DFT results

At the SevenNet-l3i5 (machine-learned potential) level, neutral hydrogen in an interstitial position (Hᵢ) in trigonal CsGeO₆I (P312) (27-site supercell, all Δμ = 0 relative to the elemental phases) shows a formation enthalpy of -0.61 eV.

At the r²SCAN level, a neutral vacant oxygen site (Va_O) (site 1 of 8) in monoclinic Ti₃HfO₈ (Cm) (36-site supercell, all Δμ = 0 relative to the elemental phases) (remark: doubtful) shows a formation enthalpy of 5.40 eV.

According to GGA-PBEsol, neutral carbon in an interstitial position (Cᵢ) in AlB2-type molybdenum diboride (24-site supercell, μ_Mo at the Mo-rich limit) has a formation enthalpy of 4.85 eV.

According to MACE-MPA-0 (machine-learned potential), a neutral bismuth-on-calcium antisite defect (Bi_Ca) in tetragonal CaLa₂CBi (P4/mmm) (30-site supercell, all Δμ = 0 relative to the elemental phases) has a formation enthalpy of 0.40 eV.

At the PET-OMAD-S (machine-learned potential) level, a neutral Pt-on-Ir antisite (site 3 of 3) in Mo2Ir5Pt (Amm2) (32-atom cell, from the pure elements) shows a formation enthalpy of 0.21 eV.

According to optB88-vdW, a neutral vacant gallium site (Va_Ga) (3-fold site) in monoclinic Ga₃Cu₂Zr₂ (P2₁/m) (28-site supercell, all Δμ = 0 relative to the elemental phases) (remark: doubtful: it includes the strain energy of another functional's geometry) has a formation enthalpy of 1.59 eV.

According to N12, neutral interstitial ruthenium (Ruᵢ) in tetragonal Ru₂CaSrGe₂ (P4mm) (24-site supercell, all Δμ = 0 relative to the elemental phases) has a formation enthalpy of 2.46 eV.

According to r2SCAN+D3(BJ), a neutral sulfur-on-tin antisite defect (S_Sn) in monoclinic SnVS₄ (P2/c) (24-site supercell, all Δμ = 0 relative to the elemental phases) has a formation enthalpy of 2.47 eV.

At the MACE-MPA-0 (machine-learned potential) level, a neutral vacant oxygen site (Va_O) (next to 3 Ga) in trigonal Ga₂ZnGeO₆ (P3̄m1) (40-site supercell, all Δμ = 0 relative to the elemental phases) shows a formation enthalpy of 4.19 eV.

According to r²SCAN, a neutral vacant aluminum site (Va_Al) (site 1 of 2) in orthorhombic Al₃Pd (Pnma) (32-site supercell, μ_Pd at the Pd-rich limit) (remark: doubtful) has a formation enthalpy of 0.53 eV.

According to r2SCAN+SOC, a neutral vacant molybdenum site (Va_Mo) in tetragonal AlNi₆Mo (P4/mmm) (32-site supercell, all Δμ = 0 relative to the elemental phases) has a formation enthalpy of 0.92 eV.

According to OFR2, a neutral silicon-on-carbon antisite defect (Si_C) (next to 1 Mo and 5 Ti) in monoclinic Mo₂Ti₆SiC₃ (C2) (24-site supercell, all Δμ = 0 relative to the elemental phases) (remark: doubtful: it includes the strain energy of another functional's geometry) has a formation enthalpy of 2.03 eV.